{"compound": "ordered Hf₀.₅Zr₀.₅Si₀.₅Ge₀.₅O₄", "space_group": "I-4m2", "method": "DFT (r2SCAN)", "theoretical density [g/cm3]": 6.112, "mean NN distance [Å]": 1.756, "lattice constant a [Å]": 6.652, "c-axis lattice parameter [Å]": 6.120, "mean interatomic distance between germanium and its 4 nearest neighbouring atoms [Å]": 1.733, "mean interatomic distance between silicon and its 4 nearest neighbouring atoms [Å]": 1.632}